HSE run on BaInSnZn2, (100) surface slab, thickness ≈ 9 Å, indices referred to the ordered cell, Ag substituted for the outermost In finished: vacuum work function = 3.20 eV
LDA run on C2SV4Zn [P-6m2], (11-20)-oriented surface, film thickness 7.5 Å finished: vacuum work function = 4.41 eV
LDA run on Nb2O8RuW [Cmmm], (010)-oriented surface, film thickness 3.4 Å (remark: doubtful: a missing or small moment may come from starting with too little spin, or none) finished: vacuum work function = 6.55 eV
GGA-PBEsol run on Ni2P2Ta, (11-20) surface slab, thickness ≈ 15 Å, indices referred to the ordered cell, Ru substituted for the outermost Ni finished: vacuum work function = 4.72 eV
GGA-PBEsol run on LuPb2 [I4/mmm], (101)-oriented surface, film thickness 7.3 Å finished: vacuum work function = 3.56 eV
GGA-PBEsol run on Mo5TaV4 [P4/mmm], (101)-oriented surface, film thickness 9.0 Å finished: vacuum work function = 4.03 eV
r²SCAN+rVV10 run on MnCoS2 [P-4m2], sheet, 3 layers finished: vacuum work function = 5.02 eV
r²SCAN run on Al2Sr [P6/mmm], (11-20)-oriented surface, film thickness 9.3 Å finished: vacuum work function = 3.73 eV
r²SCAN run on Cu2S5Sb2, titanium incorporated on the antimony sublattice (Ti_Sb) in a sheet, 1 of 8 replaced finished: vacuum work function = 6.05 eV
GGA-PBEsol run on MoPt2 [Immm], (100)-oriented surface, film thickness 8.2 Å finished: vacuum work function = 4.96 eV
GGA-PBEsol run on Zr2NbAg, (110) film, about 7 Å thick, with Au for the outermost Ag finished: vacuum work function = 4.21 eV
GGA-PBEsol run on C4MoTi2Zr [R3m], (11-20)-oriented surface, film thickness 7.8 Å finished: vacuum work function = 3.81 eV
r²SCAN run on C4Ta3Ti [I4/mmm], (100)-oriented surface, film thickness 8.8 Å finished: vacuum work function = 3.49 eV
GGA-PBEsol run on Ge2Pd3SiTi3, (10-10) surface slab, thickness ≈ 11 Å, indices referred to the ordered cell, Sn substituted for the outermost Ge finished: vacuum work function = 4.07 eV
HSE run on BaGe2Sr [Pmc21], (010)-oriented surface, film thickness 12.5 Å finished: vacuum work function = 2.44 eV
r²SCAN run on HfS8V2Zr [C2/m], 2D sheet, 1-layer slab finished: vacuum work function = 6.24 eV